First-principles data

aqueous conversion of [MoO2(C2O4)(H2O)2] (distorted octahedral, singlet, ligand bound by 2 carboxyl O) to [MoO2(C2HO4)(OH)(H2O)2] (octahedral, singlet, ligand bound by 1 carboxyl O, protonated at carboxyl O), balanced by liquid water; ligand, in any protonation state: oxalate by PBE0-D3(BJ)/SMD//B3LYP-D4 with no outer waters (remark: not checked against measurements) => standard Gibbs free energy change at 25 °C 13.4 kJ mol⁻¹
180° DW on (010) in o-ZrO₂ (Pca21), with the tetragonal pattern reversed and the polar layers in register, which is locally Pbca, strained across the polar axis by 0% along a and -1.5% along b by LDA on r²SCAN+rVV10 geometries (remark: not checked against measurements) => domain wall energy density -43.2 mJ/m², barrier to translate the whole wall by one step with each O remaining in its original cation tetrahedron 465.3 mJ/m²
bare C54-TiSi2(001), reaction Ru(dmpd)2 → Ru(dmpd)* + dmpd* (with further changes of bonds; Ru(dmpd)2 = bis(2,4-dimethylpentadienyl)ruthenium), 1.57 nm² cell by r²SCAN+rVV10 (remark: this method missed its lab check on barriers; a higher saddle may lie on the way; crowded by its periodic images; includes a rearrangement of the surface; other bonds change too; the adsorbed molecule has a nearly broken bond; the saddle may be that of another motion; the slab has a lower form) => transition-state energy relative to the adsorbed state 1.82 eV
reaction RuCp(CO)2* → Ru(CO)2* + (Cp)* on Ru(10-15) by harmonic transition-state theory on optB88-vdW//rev-vdW-DF2 (remark: the same calculation in rev-vdW-DF2 missed its lab check on barriers) => log10 of the forward rate constant in s⁻¹ at 200 °C 9.3, log10 of the forward rate constant in s⁻¹ at 300 °C 9.9, log10 of the forward rate constant in s⁻¹ at 400 °C 10.3, log10 of the reverse reaction rate per site in s⁻¹ at unit coverages and 300 °C 7.9
H at an interstitial site in amorphous In-Ga-Zn oxide (In:Ga:Zn = 3:2:1 at. ratio), averaged over samples by HSE06 + transition-state theory with r²SCAN prefactors (remark: a learned potential made the glass; the activation energy is too high, to judge by measurements) => log₁₀ Dq (cm² s⁻¹), q = +1, at 100 °C -17.4, log₁₀ Dq (cm² s⁻¹), q = +1, at 200 °C -14.0, log₁₀ Dq (cm² s⁻¹), q = +1, at 300 °C -11.8, log₁₀ Dq (cm² s⁻¹), q = +1, at 400 °C -10.2
RhCl(PF₃)₂ adsorbed on H-precovered Rh(111) with 12.7 H atoms per nm², slab cell with a surface area of 1.57 nm² by rev-vdW-DF2 (remark: this method missed its lab check on clean surfaces; it may split as it lands) => adsorption energy penalty vs. the clean surface (positive = weaker binding) 0.38 eV
amorphous form of InGaZnO₄, O vacancy (charge +1; the missing O was bonded to 1 In, 1 Ga and 2 Zn; nearest metals Zn at 1.6 Å, Ga at 1.9 Å, Zn at 2.3 Å, In at 3.0 Å and Ga at 3.2 Å) by DFT (r2SCAN) (remark: not checked against measurements; a learned potential made the glass; the structure isn't a minimum in HSE06; this form is never the stable one in HSE06) => standard deviation σ of the entire In, Ga and H hyperfine pattern in ESR 45.8 mT, rms EPR linewidth ΔB_rms (whole pattern, In, Ga and H hyperfine structure, top-contributing nucleus left out) 11.6 mT, spin-density participation ratio normalised to a cell of about 170 atoms 0.049
3C-Ag, substitutional Au atom (Au_Ag) by DFT-PBEsol (remark: this method missed its lab check) => change in defect formation energy at -1.5% volumetric strain under hydrostatic deformation 3 meV, change in defect formation energy at +1.5% volumetric strain under hydrostatic deformation -2 meV, E_f(ε) − E_f(0) for biaxial strain ε = -2% in the (111) plane 8 meV, E_f(ε) − E_f(0) for biaxial strain ε = +2% in the (111) plane -1 meV, formation energy relative to the unstrained crystal at -1% strain under [100] uniaxial stress 0 meV, formation energy relative to the unstrained crystal at +1% strain under [100] uniaxial stress 0 meV
first transition state in the aqueous cleavage of the Si-N bond of Si(NHSiH3)(OSiH3)(OH)-NHSiH3 (a cluster model of silicon oxynitride) by F⁻, 3 further explicit waters, etchant at 1 mol/L, associative path; at this point: Si-F forms by ωB97M-V/SMD//B3LYP-D4 => Si(central)–N(leaving) Wiberg index 0.73, partial charge on the central Si from IAO population analysis 1.82 e, leaving-nitrogen IAO charge -1.18 e, Wiberg index for the partially formed Si-F bond 0.14
alpha-GaN, Ge atom occupying a N lattice site (Ge_N), overall spin moment 1 μB when the defect charge is 0, 0 μB when it is -1 by HISS (remark: such values missed their lab check) => emission linewidth at 0 K for electron capture by the 0 charge state 0.43 eV, PL FWHM (0 K, hole capture, initial charge -1) 0.40 eV
one Cu adatom on Cu(100) with substitutional Cr at x = 0.25 in the first atomic layer by r²SCAN+rVV10 (remark: not checked against measurements; the added element's arrangement is assumed) => hopping barrier along the easiest diffusion direction 0.620 eV, exchange diffusion barrier with a surface atom 0.872 eV
amorphous In-Ga-Zn oxide (In:Ga:Zn = 1:1:2), O atom (bonded to 1 Ga and 3 Zn at 1.89 to 2.07 Å), defect-free, quenched sample 1 by HSE06 on r²SCAN geometries (remark: such values missed their lab check; a learned potential made the glass) => ¹⁷O quadrupole coupling C_Q (eQV_zz/h) -3.19 MHz
β-ZrF4(100), reaction Zr* + 4 F* + 3 Zn(C2H5)2(g) → Zr vacancy + ZrF(C2H5)3(g) + 3 ZnF(C2H5)(g) at a top Zr atom (originally bonded to 6 F), 1.54 nm² cell by RPBE//r²SCAN+rVV10 (remark: r2SCAN+rVV10 missed its lab check on which materials etch) => overall reaction energy, normalized per atom removed 4.48 eV
layer-ordered Sc-substituted AlN (layered hexagonal, no buckling allowed, 33.3 cation% Sc in total, all in alternate basal planes), variable-cell relaxation to zero stress, Al₃₂Sc₁₆N₄₈ supercell by r²SCAN+rVV10 (remark: not checked against measurements) => energy above the wurtzite phase 101.8 meV per formula unit
gaseous ZrOI2⁺, doublet, cation of: diiodooxozirconium by ωB97X-D3(BJ) => harmonic frequency 1 of 6 (lowest to highest) 101 cm^-1, harmonic frequency 2 of 6 (lowest to highest) 119 cm^-1, harmonic frequency 3 of 6 (lowest to highest) 138 cm^-1, harmonic frequency 4 of 6 (lowest to highest) 201 cm^-1, harmonic frequency 5 of 6 (lowest to highest) 256 cm^-1, harmonic frequency 6 of 6 (lowest to highest) 1058 cm^-1
amorphous Si2N2O with 1.7 NH2, 3.4 OH and 3.4 NH per nm², reaction O-H* + GeCl4 → O-GeCl3* + HCl, 1.18 nm² cell by optB88-vdW//r²SCAN+rVV10 (remark: not checked against measurements; its edge-sharing tetrahedra may be unusually reactive; one patch of a glass that a learned potential made; the slab has a lower form) => ΔE, separated reactants → separated products -0.18 eV
alpha-quartz SiO2 (space group P3221), vacancy of Si next to interstitial Li, charge -2, spin 1/2, about C1 symmetry, nucleus: Si with 4 O at 1.61 to 1.62 Å, 4.21 Å from the atom with the most spin by PBEsol on HSE06 geometries (remark: HSE06, which gave the structure, may spread the hole too far) => site spin magnetisation (Voronoi-cell integration) 0.002 electrons
wurtzite-structure AlN containing 8.33 at.% zinc and 8.33 at.% hafnium relative to total cations, (0001) film, in-plane biaxial strain -2%, a single quasi-random Al₄₀Zn₄Hf₄N₄₈ configuration by DFT (r2SCAN) (remark: not checked against measurements) => unit-cell edge length a 3.102 Å, cell parameter c 5.084 Å
2H-MoS₂ (space group P6₃/mmc, No. 194), H–Cl complex (Hᵢ–Cl_S), 2H polytype, at the measured lattice, charge 0, atom: Cl with 2 Mo at 2.53 Å and 6 S at 2.85 to 3.26 Å, part of the defect by HSE06 ΔSCF on r²SCAN geometries (remark: such values missed their lab check, which had only other elements) => Cl 2p core-level binding energy shift relative to substitutional Cl on the S site in charge state +1 -1.97 eV
the reaction chain-C6* → 2 CCC* on Mo(321), chain-C6: a chain of bare carbon atoms by harmonic transition-state theory on RPBE//rev-vdW-DF2 => log10 of the forward rate constant in s⁻¹ at 200 °C 3.5, log10 of the forward rate constant in s⁻¹ at 300 °C 5.3, log10 of the forward rate constant in s⁻¹ at 400 °C 6.5, log10 of the reverse reaction rate per site in s⁻¹ at unit coverages and 300 °C 1.7
ordered Hf₀.₅Zr₀.₅O₂ (space group Pc, No. 7), vacancy–vacancy complex (V_O–V_Hf), polar orthorhombic phase, Hf and Zr in alternate (001) planes, charge -3, spin 1/2, on the O site with 2 Hf and 1 Zr at a mean 2.11 Å, about C1 symmetry, nucleus: O with 2 Hf at 2.10 to 2.32 Å and 2 Zr at 2.14 to 2.25 Å, 2.25 Å from the atom with the most spin by r²SCAN on HSE06 geometries (remark: in a test radical the isotropic part was over 25% off the all-electron value) => isotropic part of the ¹⁷O hyperfine tensor -19.5 MHz, anisotropic ¹⁷O hyperfine coupling constant b (A∥ = a + 2b) -4.91 MHz
Ge–Ge bond scission in Ge(SiH₃)₂(OH)-GeH₃ (SiGe cluster model) by aqueous F⁻, microsolvated by 3 additional H2O, c(etchant) = 1 mol/L, direct path without an adduct by ωB97M-V/C-PCM//B3LYP-D4 (remark: this method missed its lab check; no saddle was found, so a constrained structure stands in for it) => G(TS1) − G(separated reactants) for Ge-F formation and Ge-Ge cleavage at 25 °C 110.2 kJ mol⁻¹
BOC(CH₃)(CHC(CH₃)(O)) on the (211) surface of iridium by RPBE//rev-vdW-DF2 (remark: the same calculation in rev-vdW-DF2 missed its lab check) => formation energy referenced to gas-phase BH₃, H₂O, CH₄ and H₂ 3.25 eV
a-InGaZnO (In:Ga:Zn = 1:1:4), O atom (bonded to 1 In and 3 Zn at 2.00 to 2.23 Å), pristine structure from quench run 1 by HSE06 on r²SCAN geometries (remark: such values missed their lab check; a learned potential made the glass) => ¹⁷O quadrupole coupling C_Q (eQV_zz/h) 3.64 MHz